crystal & space group & case & theory & remark & result & experiment \\
\hline
NiSbTe4 & P2/m & - & LDA (VWN) & - & DOS within ~0.2 eV of EF 0.596 states/eV per atom & - \\
CoAgGe2 & Pmn21, No. 31 & - & GGA-PBEsol & - & longest Ag bond length in the first coordination shell 2.850 angstrom & - \\
PbGe & P63mc & - & GGA-PBEsol & without LO-TO splitting & highest Γ-point phonon frequency 186 cm⁻¹ & - \\
NaV2O4 & Fd-3m, No. 227 & - & LAK & - & magnetic moment per atom 0.43 μB/atom & - \\
Pt2Pd2GeSi & Cm, No. 8 & - & r2SCAN+SOC & - & DOS within ~0.4 eV of EF 0.321 states/eV per atom & - \\
trigonal K2GeF6 & - & -1.5% strain applied along the [0001] axis & GGA-PBEsol & - & lowest ω_opt(Γ) (< 0 if imaginary) 72.57 cm⁻¹; direction-averaged optical dielectric constant 2.114; n_avg (long-wavelength limit, mean over directions) 1.454; extraordinary minus ordinary refractive index -0.015 & unstrained K2GeF6 (P-3m1): refractive index 1.383 (at 589 nm, middle principal value) \\
Ru2Co3Si10 & I4/mmm, No. 139 & - & LDA & - & volume per atom 13.2 Å³ per atom & - \\
SnSi6C7 & R3m, No. 160 & +1.5% strain applied along the [11-20] axis & GGA-PBE & - & length of lattice vector c 54.55 angstrom; crystal density 3.862 g cm⁻³; ⟨dNN⟩ 1.907 angstrom; minimum distance from C to its nearest neighbors 1.851 angstrom; longest C bond length in the first coordination shell 2.062 angstrom; average lateral strain -0.229 % & - \\